At the r2SCAN level, Ba₂Pd₄Bi₃As (I4mm, No. 107) (remark: doubtful: the cell and its end members may not have kept one structure) shows an energy of mixing from BaPd2As2 and BaPd2Bi2 in the P4/mmm structure of 17.99 meV/atom.